C13H19NO4S (P21) by r²SCAN+rVV10 → minimum C–H interatomic distance 1.09 angstrom, minimum C–O interatomic distance 1.21 angstrom, minimum C–N interatomic distance 1.44 angstrom, minimum O–S interatomic distance 1.44 angstrom, shortest C–C distance 1.51 angstrom
Nb₅Bi (No. 65) by DFT-r2SCAN → shortest Nb–Nb distance 2.85 angstrom, minimum Nb–Bi interatomic distance 2.92 angstrom
TaNb₂ (No. 65) by DFT-r2SCAN → shortest Nb–Nb distance 2.83 angstrom, minimum Ta–Nb interatomic distance 2.85 angstrom
NiCu (No. 62) by DFT-r2SCAN → shortest Ni–Ni distance 2.45 angstrom, minimum Ni–Cu interatomic distance 2.47 angstrom
C₄H₅N₅O₄ (No. 7) by r²SCAN+rVV10 → minimum H–N interatomic distance 1.01 angstrom, minimum C–H interatomic distance 1.09 angstrom, minimum O–N interatomic distance 1.23 angstrom, shortest N–N distance 1.30 angstrom, minimum C–N interatomic distance 1.32 angstrom
HgCoCl₄ (No. 112) by r²SCAN+U+rVV10 → minimum Co–Cl interatomic distance 2.28 angstrom, minimum Hg–Cl interatomic distance 2.51 angstrom
ordered Mg₀.₅Zn₂.₅Zr₂ (No. 123) by DFT-r2SCAN → minimum Mg–Zn interatomic distance 2.85 angstrom, minimum Zr–Zn interatomic distance 2.85 angstrom
C6H5N2Cl (P-1) by r²SCAN+rVV10 → minimum H–N interatomic distance 1.07 angstrom, minimum C–H interatomic distance 1.08 angstrom, minimum C–N interatomic distance 1.16 angstrom, shortest C–C distance 1.38 angstrom, minimum H–Cl interatomic distance 1.90 angstrom
SrRhAl₄Si₂ (No. 123) by DFT-r2SCAN → shortest Si–Si distance 2.40 angstrom, minimum Rh–Al interatomic distance 2.51 angstrom, minimum Sr–Si interatomic distance 3.20 angstrom
Mn₂TaO₅ (No. 63) by r²SCAN+U → minimum Ta–O interatomic distance 1.88 angstrom, minimum Mn–O interatomic distance 1.96 angstrom
ScFe₆Ga₆ (No. 71) by DFT-r2SCAN → shortest Fe–Fe distance 2.48 angstrom, minimum Fe–Ga interatomic distance 2.53 angstrom, minimum Sc–Ga interatomic distance 2.77 angstrom
LaRh₆Ge₄ (No. 187) by DFT-r2SCAN → minimum Rh–Ge interatomic distance 2.48 angstrom, minimum La–Ge interatomic distance 3.15 angstrom
Mn2Ru3Ga (Cmmm) by DFT-r2SCAN → minimum Mn–Ru interatomic distance 2.57 angstrom, minimum Ru–Ga interatomic distance 2.59 angstrom
Ca2CeH8 (Immm) by DFT-r2SCAN → shortest H–H distance 2.14 angstrom, minimum Ce–H interatomic distance 2.24 angstrom, minimum Ca–H interatomic distance 2.27 angstrom
Ni5GaTe2 (I4/mmm) by r²SCAN+rVV10 → minimum Ni–Ga interatomic distance 2.47 angstrom, shortest Ni–Ni distance 2.47 angstrom, minimum Ni–Te interatomic distance 2.48 angstrom
Ca₄Te₃Br₂ (No. 12) by r²SCAN+rVV10 → minimum Ca–Br interatomic distance 2.93 angstrom, minimum Ca–Te interatomic distance 3.08 angstrom
LaI₂ (No. 139) by r²SCAN+rVV10 → minimum La–I interatomic distance 3.37 angstrom
Hf₂Ir₅Ge (No. 55) by DFT-r2SCAN → minimum Ir–Ge interatomic distance 2.60 angstrom, minimum Hf–Ir interatomic distance 2.73 angstrom
Mg₂RhZn (No. 63) by DFT-r2SCAN → shortest Zn–Zn distance 2.44 angstrom, minimum Rh–Zn interatomic distance 2.50 angstrom, minimum Mg–Rh interatomic distance 2.67 angstrom
Tl2In3GaI6 (C2/m) by r²SCAN+rVV10 → minimum Ga–I interatomic distance 3.26 angstrom, minimum In–I interatomic distance 3.39 angstrom, minimum Tl–I interatomic distance 3.43 angstrom
Nb₆FeIr (No. 200) by DFT-r2SCAN → shortest Nb–Nb distance 2.56 angstrom, minimum Nb–Fe interatomic distance 2.87 angstrom, minimum Nb–Ir interatomic distance 2.87 angstrom
Rb3ClF2 (Immm) by r²SCAN+rVV10 → minimum Rb–F interatomic distance 2.67 angstrom, minimum Rb–Cl interatomic distance 3.42 angstrom
Y3Co3Ga8 (Immm) by DFT-r2SCAN → minimum Co–Ga interatomic distance 2.52 angstrom, minimum Y–Co interatomic distance 2.91 angstrom, minimum Y–Ga interatomic distance 2.98 angstrom
Y₅GaTe₄ (No. 87) by r²SCAN+rVV10 → minimum Y–Ga interatomic distance 2.84 angstrom, minimum Y–Te interatomic distance 3.06 angstrom